Calculated properties

Calculations on NbF₂Cl⁺ → NbF₂⁺ + Cl (gas phase) with ωB97M-V//ωB97X-D3(BJ) (remark: not checked against measurements) yield a dissociation energy D_0 of 3.97 eV. Calculations on the aqueous reaction of water with the SiCN model cluster Si(OH)₃-NHCH₃ that breaks the Si–N bond (3 further explicit waters, in pure water, associative path) with PBE0-D3(BJ)/SMD//B3LYP-D4 (remark: this method missed its lab check) yield a G_rel of the reactant complex (RC) at 25 °C, with the infinitely separated reactants set to zero of 2.1 kJ/mol, a free energy of intermediate 1 (adduct) at 25 °C with respect to the separated reactants of 46.6 kJ/mol, a second-intermediate free energy referenced to the free reactants (adduct, 25 °C) of -9.9 kJ/mol, a G_rel of the 3rd TS (Si-N bond-breaking step, T = 25 °C, zero at isolated reactants) of 2.8 kJ/mol and a Gibbs free energy change from the separated reactants to the product complex at 25 °C of -40.9 kJ/mol. Calculations on the reaction Si-O + NH3 → Si-NH2 + H-O of one molecule with one Si-O bond in amorphous phase of Si₂N₂O (at one 1.61 Å bond picked as typical, with the attacked Si bonded to 1 O and 3 N, and the leaving O to 2 Si at an angle of 163° to the bond) with PBE0-D3(BJ) on r²SCAN+rVV10 geometries (remark: a learned potential made the glass) yield a calculated band gap at Γ of the host cell before the molecule is added of 5.38 eV, a calculated Γ-point electronic gap of the cell in the initial state (molecule in place, not yet reacted) of 5.39 eV and a calculated Γ-point electronic gap of the cell in the reaction's final state of 5.27 eV. With transition-state theory on ωB97M-V//r²SCAN+rVV10, we obtain for the reaction N-H* + Hf(NMe2)4 → N-Hf(NMe2)3* + HNMe2 (Hf(NMe2)4 = tetrakis(dimethylamido)hafnium) at a full inhibitor layer of 2,2,6,6-tetramethyl-3,5-heptanedione (enol) (bound by Hthd + NH2* → C11H19O2* + NH3; 1.7 per nm²) on amorphous Si3N4 with 4.3 NH2 and 4.3 NH per nm² (1.16 nm² cell, gas at 10 Pa) (remark: not checked against measurements; from a constrained structure, not a true saddle; its edge-sharing tetrahedra may be unusually reactive; one patch of a glass that a learned potential made; the final products' energy is unknown; the slab has a lower form; with estimated vibrations) a log₁₀ of the net reaction rate per surface site (s⁻¹) at 150 °C, side reactions ignored of -68.7, a log₁₀ of the net reaction rate per surface site (s⁻¹) at 250 °C, side reactions ignored of -56.8 and a log₁₀ of the net reaction rate per surface site (s⁻¹) at 350 °C, side reactions ignored of -48.8. With PBE0-D3(BJ)//ωB97X-D3(BJ), we obtain for the gas-phase dissociative electron attachment e⁻ + GaCl2(OtBu) → GaCl2⁻ + OtBu (remark: not checked against measurements) a thermodynamic threshold energy at 0 K of 0.58 eV. With DFT-PBEsol, we obtain for a single Mo adatom on the Cu(111) surface whose outermost layer is one-quarter Pd (remark: not checked against measurements; the added element's arrangement is assumed) an activation energy for adatom hopping along the easiest direction of 0.126 eV. With r²SCAN ΔSCF, we obtain for C on O's site next to Ga on Al's site in alpha-Al2O3 (R-3c) (charge -2, atom: C with 1 Ga at 1.86 Å and 4 Al at 1.88 to 2.01 Å, part of the defect) (remark: such values missed their lab check; less sure, as charge may have moved towards the hole) a C 1s core-level binding energy shift relative to substitutional C on the Al site in charge state +1 of -12.32 eV and a final-state component of the C 1s CLS (vs. C_Al with q = +1) of -0.71 eV. With HSE06 on r²SCAN+rVV10 geometries, we obtain for hydrogen substituted on the oxygen site at the 180° domain wall on (010) in ferroelectric Pca2_1 HfO₂ (with the tetragonal pattern kept and the polar layers in register, charge +1, defect at (0.25, 0.25, 0.25) of the non-polar parent's cell, 4-fold O site, one defect per 53 Å² of wall, wall moving with oxygen staying in its cation tetrahedron) (remark: not checked against measurements) an intrinsic domain-wall motion barrier (no defect) for the same wall area of 0.254 eV. Calculations on the elementary step SiHI* → SiH* + I* at the Co/Si-terminated (100) surface of CoSi with harmonic transition-state theory on rev-vdW-DF2 (remark: this method missed its lab check on barriers) yield a log10 of the site-normalized backward rate constant in s⁻¹ at unit coverages, 300 °C of 11.5. Calculations on Ca on C's site in C (Fd-3m) (charge -1, 1 unpaired electron, no free-carrier scattering, 1e20 defects/cm³) with r²SCAN + T-matrix and Boltzmann transport (remark: this method missed its lab check on dopants that give free carriers; leaves out scattering by the defect's spin or reorientation) yield a lattice thermal conductivity suppression (1 − κL/κL,0) at 300 K of 81 % and an additional thermal resistivity at 300 K of 1.8 m K/kW. With ωB97M-V/SMD//B3LYP-D4, we obtain for the aqueous reaction in which water, with the help of ethane-1,2-diamine, splits the Si–C bond of SiF₃–CH₃ (a cluster model of a low-dielectric-constant organosilicate) (3 further explicit waters, etchant at 1 mol/L, associative path) (remark: this method missed its lab check; the change with temperature is unreliable) a largest free energy barrier at 80 °C measured from the reactants or any preceding minimum of 138.5 kJ/mol and a log₁₀(k_TST/s⁻¹) per bond (80 °C, [etchant] = 1 M) of -7.6. With PBEsol on r²SCAN+rVV10 geometries, we obtain for substitutional C on the N site at the 180° domain wall lying in the (213̄0) plane of wurtzite AlN (an IDB* with a kink every 2½ cells, whose step moves those kinks, charge -1, one defect per 123 Å² of wall) (remark: not checked against measurements; uncorrected for its images' field, which can attract the wall) an easier-direction activation barrier for a domain-wall step across the defect of 0.985 eV, an activation energy for the domain wall to step through the defect (harder direction) of 0.985 eV, a highest overall energy barrier for domain-wall motion past the defect in the easier direction of 1.411 eV and an overall energy barrier for the domain wall to pass the defect, harder direction of 1.421 eV. With transition-state theory on r²SCAN+rVV10 (no better than guessing on published processes), we obtain for the initial uptake of tetrakis(tert-butoxo)hafnium with no inhibitor on bare Ru(0001) versus amorphous HfO2 with 6.7 OH per nm² (precursor at 10 Pa) (remark: this method missed its lab check on sticking probabilities; first steps on ideal surfaces, not a film's selectivity; one patch of a glass that a learned potential made; this approach missed its lab check on selectivity; uptake on Ru(0001) may be too high) an orders of magnitude by which uptake on Ru(0001) is faster than on HfO₂ at 150 °C of 0.0, an orders of magnitude by which uptake on Ru(0001) is faster than on HfO₂ at 250 °C of 0.0 and an orders of magnitude by which uptake on Ru(0001) is faster than on HfO₂ at 350 °C of 0.0. With ωB97M-V//ωB97X-D3(BJ), we obtain for gaseous Cu(OH)2 (name: dihydroxocopper) (remark: not checked against measurements; spin-contaminated) an IE_v of 10.53 eV. Calculations on the reaction MoCl5 → MoCl4* + Cl* at a full inhibitor layer of acetylacetone (enol) (bound by Hacac + OH* → C5H7O2* + H2O; 3.3 per nm²), less one molecule per cell, on amorphous HfO₂ with 6.7 OH/nm² (1.19 nm² cell, gas at 10 Pa) with transition-state theory on HSE06-D3(BJ)//r²SCAN+rVV10 (remark: not checked against measurements; from a constrained structure, not a true saddle; its electronic state is in doubt; one patch of a glass that a learned potential made; the top may be a constrained point on the way into the layer; with estimated vibrations) yield a decadic logarithm of the rate coefficient in s⁻¹ for reaction out of the adsorbed state at 400 °C of 9.1. Calculations on titanium replacing molybdenum (Ti_Mo) in tetragonal molybdenum disilicide (I4/mmm) with optB86b-vdW on r²SCAN geometries (remark: not checked against measurements; may not be converged with the cell's size) yield a dissolution energy of Ti with elemental bulk Ti and Mo as reference states of 0.23 eV. With r²SCAN + transition-state theory, we obtain for an interstitial H₂ molecule in 2:1:3 amorphous In-Ga-Zn oxide (ratio In:Ga:Zn) (mean over sites beside voids) (remark: a learned potential made the glass; not checked against measurements) a log₁₀(k/s⁻¹) of the lowest-barrier H₂ migration hop at 100 °C, q = 0 of -1.8, a log₁₀(k/s⁻¹) of the lowest-barrier H₂ migration hop at 250 °C, q = 0 of 2.2 and a log₁₀(k/s⁻¹) of the lowest-barrier H₂ migration hop at 400 °C, q = 0 of 4.5. Calculations on oxygen in an interstitial position (Oᵢ) in gallium nitride (net spin 1 μB at charge -1 and 0 μB at charge -2, in a metastable form at charge -2) with HISS (remark: one charge is never the lowest (negative U)) yield a ΔQ in the one-dimensional configuration coordinate diagram (-1/-2) of 3.10 amu^½ Å and a peak atomic displacement for the -1/-2 charge-state pair of 0.44 Å. Calculations on one Li atom on free-standing monolayer h-BN with a single B vacancy, at 6% biaxial tension with rev-vdW-DF2 on r²SCAN+rVV10 geometries (remark: the same calculation in r2SCAN+rVV10 missed its lab check) yield a depth of the deepest binding site below the free-atom energy (positive if bound) of 5.13 eV, an ETS (through-sheet penetration, free atom = 0) of -4.51 eV, a lowest-energy-site energy with respect to an adatom on the pristine monolayer of -4.93 eV and an energy difference between the penetration transition state and an adatom on the pristine sheet, positive if the transition state is higher of -4.32 eV. With r²SCAN+rVV10, we obtain for aluminum- and gallium-doped Pca2_1 Hf₀.₅Zr₀.₅O₂ with the two dopants on 3.12% and 3.12% of the cation sites respectively and 1.56% of the O sites vacant for charge compensation (stress-free, one quasi-random Hf15Zr15AlGaO63 cell, single domain, axis 1 the long one and 3 along the polarization as counted from fluorite) a clamped-ion piezoelectric constant e33 of 0.57 C/m2, an e33 − e33^(0), with e33^(0) the clamped-ion term of -2.00 C/m2 and a clamped-ion elastic constant C33 of 445 GPa. With ωB97M-V/SMD//B3LYP-D4 with no outer waters, we obtain for the aqueous conversion of [ScF4(H2O)2]⁻ (octahedral, singlet) to [ScF4(H2O)]⁻ (trigonal bipyramidal, singlet) (balanced by liquid water) (remark: not checked against measurements) a standard Gibbs energy change at 25 °C of 8.7 kJ/mol. With hybrid DFT (HSE06), we obtain for cobalt in an interstitial position (Coᵢ) in monoclinic gallium(III) oxide (remark: a lower state may be missing; this method missed its lab check on levels) a ZPL energy for electron capture by the +3 charge state of 3.04 eV, a relaxation energy for electron capture in charge state +3 of 1.08 eV, a PL peak position for radiative electron capture by the +3 charge state of 1.96 eV and an emission FWHM at 300 K for electron capture in charge state +3 of 0.68 eV. With optB88-vdW//rev-vdW-DF2, we obtain for SiC* on Si-terminated t-WSi₂(112) (remark: the same calculation in rev-vdW-DF2 missed its lab check; the surface itself rearranges) an E_form (ref. CH₄(g), SiH₄(g), H₂(g)) of 1.34 eV. With PBEsol on rescaled r²SCAN geometries, we obtain for an excess oxygen atom in a-WN (in one cell, at the highest saddle of the easiest endless path, with nearby atoms W 2.02, W 2.10, W 2.16, W 2.28 Å away, without zero-point energy) (remark: not checked against measurements; one hop may have a higher saddle; an unconverged hop may be higher; for H in metallic glasses such barriers are mostly above the measured ones; a learned potential made the glass) a permeability activation energy EΦ per atom referenced to ³O₂(g) of -0.21 eV and an activation energy of the diffusion coefficient of 1.83 eV. With transition-state theory on ωB97M-V//r²SCAN+rVV10, we obtain for the reaction Ru(EtCp)(dmpd) → Ru(EtCp)* + dmpd* (Ru(EtCp)(dmpd) = (2,4-dimethylpentadienyl)(ethylcyclopentadienyl)ruthenium) on amorphous Ta₂O₅ with 4.7 OH/nm² (1.27 nm² cell, gas at 10 Pa) (remark: r2SCAN+rVV10 missed its lab check on sticking probabilities; a lower path may exist; one patch of a glass that a learned potential made; the slab has a lower form; with estimated vibrations) a decadic logarithm of the rate coefficient in s⁻¹ for reaction out of the adsorbed state at 250 °C of -13.2. With hybrid DFT (HSE06), we obtain for interstitial H near the interfaces of the Hf₀.₅Zr₀.₅O₂/SiO₂/Si(001) structure (4.8 Å into the amorphous Hf0.5Zr0.5O2 from interface 2, the first interface of SiO2 with Hf0.5Zr0.5O2, bonded to 1 O at charge +1, bonded to 1 Hf + 2 Zr at charge -1) (remark: one site in one model; this method missed its lab check; includes rebonding) a ΔQ = (Σ mi ΔR_i²)^½ between charge states +1 and -1 of 8.2 amu^½ Å. With r²SCAN+rVV10//rev-vdW-DF2, we obtain for Al(CH₃)₂ on the (0001) surface of ruthenium (remark: the same calculation in rev-vdW-DF2 missed its lab check; some starts fell apart, so it may be short-lived) a formation energy w.r.t. Al(s) + CH₄(g) + H₂(g) of -0.57 eV. With HSE06 on r²SCAN+rVV10 geometries, we obtain for vacancy-compensated Mg-doped Pca2₁ ZrO₂, Mg on 6.25% of cation sites and vacancies on 3.12% of O sites (stress-free, one quasi-random Zr30Mg2O62 cell) (remark: not checked against measurements) a calculated E_gap (counting any defect levels) of 5.25 eV. With r²SCAN+rVV10, we obtain for the reaction Si-H* + SiH3(NSi2H6) → Si-SiH3* + disilazane (ligand exchange on a hydrogen-ended surface) on Si(100)-(2×1), with one H on each dimer atom (1.18 nm² cell) a length of the new Si-Si bond in the product of 2.33 Å. Calculations on the gas-phase dissociative electron attachment e⁻ + Pd(allyl)H → Pd(allyl) + H⁻ with PBE0-D3(BJ)//ωB97X-D3(BJ) (remark: not checked against measurements) yield a thermodynamic threshold energy at 0 K of 2.07 eV. Calculations on the N-for-O substitution in amorphous In-Zn oxide with 1 In to every 1 Zn (at an O site originally bonded to Zn at 1.95 Å, In at 2.05 Å, In at 2.11 Å, Fermi level at the conduction band minimum, against ½N2 and ½O2) with HSE06 (relaxed in HSE06) (remark: a learned potential made the glass; not checked against measurements, and a related check on crystals missed; one site in one model) yield an E_f (q = +1) of 4.59 eV, an E_f (q = 0) of 4.52 eV and an E_f (q = -1) of 4.03 eV. With r²SCAN-D4//PBE0-D3(BJ), we obtain for the gas-phase reaction GaCl3(NH3) → GaCl3 + NH3 (remark: this method missed its lab check) a BDE at 298 K of 129.2 kJ/mol.